Computed values

r²SCAN+rVV10 run on a 4-atom Sb cluster on bare Si(100), with buckled dimers (p(2×2)), lowest heaped or upright form finished: shortest Sb-Sb bond length in the cluster = 2.85 Å, minimum distance to surface Si atoms = 2.59 Å, cluster-projected net spin moment, Hirshfeld scheme = 0.0 μB, E_adh (vs. isolated cluster at its as-adsorbed geometry, positive if bound) = 6.96 eV
r²SCAN+rVV10 run on a 4-atom Sb cluster on bare ZrN(100), lowest flat-lying form finished: shortest Sb-Sb bond length in the cluster = 2.84 Å, minimum distance to surface Zr atoms = 3.12 Å, sum of the Bader charges of the cluster atoms = -1.71 e, cluster-projected net spin moment, Hirshfeld scheme = 0.0 μB, E_adh (vs. isolated cluster at its as-adsorbed geometry, positive if bound) = 6.48 eV